compound, symmetry, system, theory, remark, result
NbMoCo4, F-43m, "Fe substituting for Co, 25% Fe", PW91, -, electronic density of states near the Fermi level (within about 0.4 eV) 1.412 states/eV per atom; spin polarization near the Fermi level -0.78 %; net spin magnetization integrated over the cell 3.408 Bohr magnetons; largest local spin magnetic moment μ_spin 1.783 Bohr magnetons
RuIrO₄, #113, "neutral V_O (next to 2 Ir and 1 Ru), 24-atom simulation cell", PBEsol, -, electronic density of states near the Fermi level (within about 0.4 eV) 0.495 states/eV per atom
HfAl₃, #12, -, PBEsol, -, electronic density of states near the Fermi level (within about 0.4 eV) 0.272 states/eV per atom
HfNbC2, Pmmm, under +0.8% of biaxial strain in the (100) plane ({110} on the underlying cubic axes), LDA, -, electronic density of states near the Fermi level (within about 0.4 eV) 0.288 states/eV per atom
Zr₄TaNbW₂C₈, #2, -, PBEsol, -, electronic density of states near the Fermi level (within about 0.4 eV) 0.318 states/eV per atom; enthalpy of mixing ΔH_mix from the C2/m end members Zr₂NbWC₄ and Zr₂TaWC₄ -0.148 meV atom⁻¹
A15 Mo3Pt, Pm-3n, "Au substituting for Pt, 12.5% Au", PBEsol, -, electronic density of states near the Fermi level (within about 0.4 eV) 0.932 states/eV per atom
Os, #194, "neutral V_Os, 36-atom simulation cell", r2SCAN, -, electronic density of states near the Fermi level (within about 0.4 eV) 0.615 states/eV per atom
Li₂AgIn, #216, "Ni_Ag, substituted fraction x = 1/8", PBEsol, -, electronic density of states near the Fermi level (within about 0.4 eV) 0.339 states/eV per atom
MoSiC₂, #186, "neutral Cᵢ, 32-atom simulation cell", PBEsol, -, electronic density of states near the Fermi level (within about 0.4 eV) 0.464 states/eV per atom
Si₅C₄Ge, #8, -, r2SCAN, -, electronic density of states near the Fermi level (within about 0.4 eV) 0.091 states/eV per atom
Zr₂NbC₂N, #164, -, r2SCAN, -, electronic density of states near the Fermi level (within about 0.4 eV) 0.248 states/eV per atom
SnGe₇, #215, -, r2SCAN, -, electronic density of states near the Fermi level (within about 0.4 eV) 0.038 states/eV per atom
La₃YAl₈, #115, -, PBE, -, electronic density of states near the Fermi level (within about 0.4 eV) 0.575 states/eV per atom; enthalpy of mixing ΔH_mix from the Fd3̄m end members YAl₂ and LaAl₂ 11.09 meV atom⁻¹
Hf₂TiN₃, #12, -, optB86b-vdW, -, electronic density of states near the Fermi level (within about 0.4 eV) 0.385 states/eV per atom
Zr4C3N, R-3m, "Hf substituting for Zr (next to 6 C), 25% Hf", RPBE, -, electronic density of states near the Fermi level (within about 0.4 eV) 0.170 states/eV per atom
Re₂Mo₂S₃Se₂Te₃, #8, -, rev-vdW-DF2, -, electronic density of states near the Fermi level (within about 0.4 eV) 0.415 states/eV per atom
IrCoSi₄, #166, "neutral Coᵢ, 24-atom simulation cell", PBE, -, electronic density of states near the Fermi level (within about 0.4 eV) 0.338 states/eV per atom
ZrTiSi4, Amm2, "neutral Si vacancy (site 1 of 4), 30-atom cell", PBEsol, -, electronic density of states near the Fermi level (within about 0.4 eV) 0.303 states/eV per atom
PtTe2, P-3m1, "I substituting for Te, 1 in 18", optB88-vdW, -, electronic density of states near the Fermi level (within about 0.4 eV) 0.403 states/eV per atom
LaPd₂P₂, #69, -, PBEsol, -, electronic density of states near the Fermi level (within about 0.4 eV) 0.323 states/eV per atom
PtNiSi, #156, "neutral V_Ni (13-fold site), 24-atom simulation cell", PBE, -, electronic density of states near the Fermi level (within about 0.4 eV) 0.366 states/eV per atom
TiTa₂Ge₂Si₄, #5, -, PBE, -, electronic density of states near the Fermi level (within about 0.4 eV) 0.287 states/eV per atom
W2B, I4/mcm, "neutral O interstitial, under -2% of biaxial strain in the (001) plane, 24-atom cell", LAK, -, electronic density of states near the Fermi level (within about 0.4 eV) 0.446 states/eV per atom
Ta₂NbC₃, #164, "vanadium dopant on a Nb site, substituted fraction x = 1/4", PBE, -, electronic density of states near the Fermi level (within about 0.4 eV) 0.354 states/eV per atom
C15 HfNi2, Fd-3m, -, rSCAN, -, electronic density of states near the Fermi level (within about 0.4 eV) 0.669 states/eV per atom
Pt₂SSeTe₂, #6, "As_S, with 12.5% arsenic", PBE+D3(BJ), -, electronic density of states near the Fermi level (within about 0.4 eV) 0.299 states/eV per atom
Ni₃S₄, #141, -, PBEsol, -, electronic density of states near the Fermi level (within about 0.4 eV) 0.608 states/eV per atom
BeCo, #221, "Al_Be, substituted fraction x = 1/16", r2SCAN, -, electronic density of states near the Fermi level (within about 0.4 eV) 0.702 states/eV per atom; spin polarization near the Fermi level -39.66 %; largest local spin magnetic moment μ_spin 0.939 Bohr magnetons
V2CoNiSi2, P-4m2, -, BLYP, doubtful, electronic density of states near the Fermi level (within about 0.4 eV) 0.698 states/eV per atom; spin polarization near the Fermi level 54.09 %
TiO, #189, -, WC, -, electronic density of states near the Fermi level (within about 0.4 eV) 0.203 states/eV per atom
PtIn₂, #225, -, WC, -, electronic density of states near the Fermi level (within about 0.4 eV) 0.415 states/eV per atom
NiAs-type TiAs, P63/mmc, "Cr substituting for Ti, under -0.8% of biaxial strain in the (0001) plane, 1 in 18", r2SCAN, -, electronic density of states near the Fermi level (within about 0.4 eV) 0.699 states/eV per atom; spin polarization near the Fermi level 0.03 %; largest local spin magnetic moment μ_spin 2.824 Bohr magnetons